Calculated properties

At the r²SCAN level, SrMg₄AgZn₂ [R3̄m] shows a dNN(Mg–Ag) of 2.65 angstrom, a dNN(Mg–Zn) of 2.72 angstrom and a dNN(Sr–Mg) of 3.50 angstrom.

According to r2SCAN+U, BiMnO3 [Cc] has a dNN(Mn–O) of 1.94 angstrom and a dNN(Bi–O) of 2.30 angstrom.

At the r²SCAN level, PbCuTe₂O₇ [Pbcm] shows a dNN(Te–O) of 1.86 angstrom, a dNN(Cu–O) of 1.93 angstrom and a dNN(Pb–O) of 2.56 angstrom.

At the r²SCAN level, Li₄Lu₂O₅ [Cmmm] shows a dNN(Li–O) of 2.05 angstrom and a dNN(Lu–O) of 2.11 angstrom.

At the r²SCAN level, K₂Mg₅In₃ [I4/mmm] shows a dNN(Mg–In) of 2.98 angstrom, a closest Mg–Mg contact distance of 3.11 angstrom and a dNN(K–In) of 3.61 angstrom.

At the r2SCAN+U level, RbFeTc₂O₈ [P3̄m1] shows a dNN(Tc–O) of 1.72 angstrom, a dNN(Fe–O) of 2.05 angstrom and a dNN(Rb–O) of 2.99 angstrom.

At the r2SCAN+rVV10 level, SrZn₂Cl₆ [C2/c] shows a dNN(Zn–Cl) of 2.21 angstrom and a dNN(Sr–Cl) of 2.87 angstrom.

At the r²SCAN level, HfRhPtGa [I-4m2] shows a dNN(Hf–Pt) of 2.78 angstrom, a dNN(Hf–Rh) of 2.78 angstrom and a dNN(Rh–Ga) of 2.78 angstrom.

At the r²SCAN level, BaIn4 [P-1] shows a closest In–In contact distance of 2.94 angstrom and a dNN(Ba–In) of 3.55 angstrom.

At the r²SCAN level, LiBaEuO3 [Cmcm] shows a dNN(Li–O) of 1.89 angstrom, a dNN(Eu–O) of 2.34 angstrom and a dNN(Ba–O) of 2.77 angstrom.

At the r²SCAN level, Sr₃Ni₂Cu₂As₄ [P3̄m1] shows a dNN(Ni–As) of 2.26 angstrom, a dNN(Cu–As) of 2.38 angstrom and a dNN(Sr–As) of 3.12 angstrom.

According to r²SCAN, NbFe₂Ni [P4/mmm] has a closest Fe–Fe contact distance of 2.59 angstrom and a dNN(Nb–Ni) of 2.59 angstrom.

At the r²SCAN level, CaSiO₃ (monocalcium silicate) [C2/m] shows a dNN(Si–O) of 1.59 angstrom and a dNN(Ca–O) of 2.29 angstrom.

At the r²SCAN level, Ti₂TaMn₃ [P4/mmm] shows a dNN(Ti–Mn) of 2.57 angstrom and a dNN(Ta–Mn) of 2.63 angstrom.

At the r2SCAN+rVV10 level, LaPdSb [F-43m] shows a dNN(La–Pd) of 2.94 angstrom and a dNN(Pd–Sb) of 2.94 angstrom.

At the r²SCAN level, TiNi₄Si₂ [P4₂/mnm] shows a dNN(Ni–Si) of 2.25 angstrom and a dNN(Ti–Si) of 2.69 angstrom.

At the r²SCAN level, Sr8NiIn2 [C2/m] shows a dNN(Sr–Ni) of 2.98 angstrom and a dNN(Sr–In) of 3.38 angstrom.

At the r²SCAN level, Fr₂In(IO₃)₆ [R3̄] shows a dNN(I–O) of 1.80 angstrom, a dNN(In–O) of 2.14 angstrom and a dNN(Fr–O) of 3.12 angstrom.

At the r²SCAN level, HfZn₂Al [P4/mmm] shows a dNN(Hf–Al) of 2.83 angstrom and a closest Zn–Zn contact distance of 2.83 angstrom.

According to r²SCAN, Sc₆Co₂Zn [Immm] has a closest Co–Co contact distance of 2.20 angstrom, a dNN(Sc–Co) of 2.52 angstrom and a dNN(Sc–Zn) of 2.81 angstrom.

At the r²SCAN level, Y3RuRh2 [Cmmm] shows a dNN(Y–Ru) of 2.93 angstrom and a dNN(Y–Rh) of 2.94 angstrom.

According to r²SCAN, Ba₃MgGe₂O₈ [P3̄m1] has a dNN(Ge–O) of 1.72 angstrom, a dNN(Mg–O) of 2.13 angstrom and a dNN(Ba–O) of 2.48 angstrom.

According to r2SCAN+rVV10, PtRhTe₄ [P2/m] has a dNN(Rh–Te) of 2.64 angstrom and a dNN(Pt–Te) of 2.69 angstrom.

At the r2SCAN+U level, Mg₂CoF₆ [R3] shows a dNN(Mg–F) of 1.96 angstrom and a dNN(Co–F) of 2.00 angstrom.

At the r2SCAN+rVV10 level, SrIn₂UCl₈ [Pmmm] shows a dNN(U–Cl) of 2.71 angstrom, a dNN(Sr–Cl) of 2.98 angstrom and a dNN(In–Cl) of 3.04 angstrom.

According to r2SCAN+rVV10, C₁₆H₁₈Au₂Cl₂S₂ [P2₁/c] has a dNN(C–H) of 1.08 angstrom, a closest C–C contact distance of 1.39 angstrom, a dNN(C–S) of 1.79 angstrom, a dNN(Au–S) of 2.25 angstrom and a dNN(Au–Cl) of 2.28 angstrom.

At the r²SCAN level, Ti₆WAl₃ [P2₁/m] shows a dNN(Ti–W) of 2.65 angstrom, a dNN(Ti–Al) of 2.70 angstrom and a closest Ti–Ti contact distance of 2.80 angstrom.

At the r2SCAN+rVV10 level, Cs₂CaCdP₂ [P4̄m2] shows a dNN(Ca–P) of 2.80 angstrom, a dNN(Cd–P) of 2.80 angstrom and a dNN(Cs–P) of 3.67 angstrom.

At the r²SCAN level, Zr3VRu4 [P4/mmm] shows a dNN(V–Ru) of 2.68 angstrom and a dNN(Zr–Ru) of 2.79 angstrom.

According to r2SCAN+rVV10, YInSn₂Br₈ [P2/m] has a dNN(Y–Br) of 2.80 angstrom, a dNN(Sn–Br) of 2.88 angstrom and a dNN(In–Br) of 3.16 angstrom.

At the r²SCAN level, CaRhPdGa₂ [I4̄m2] shows a dNN(Pd–Ga) of 2.47 angstrom, a dNN(Rh–Ga) of 2.47 angstrom and a dNN(Ca–Ga) of 3.23 angstrom.

According to r2SCAN+U, MgZnNiMnTi₄O₁₂ [P1] has a dNN(Ti–O) of 1.87 angstrom, a dNN(Zn–O) of 2.01 angstrom, a dNN(Mg–O) of 2.04 angstrom, a dNN(Ni–O) of 2.06 angstrom and a dNN(Mn–O) of 2.08 angstrom.